First-principles data

Compound, Space group, Functional, Unscreened intraband plasma energy [eV], Lowest bare plasma energy over all polarisations [eV], −ε1/ε2 at 633 nm, Solar absorptance of an opaque sample [%], Daylight transmittance of a 10 nm film [%], Hyperbolic window width [eV]
Li₄Pd₃Si, "R32, no. 155", r²SCAN, 3.25, 3.02, 0.27, 40, 34, 0.00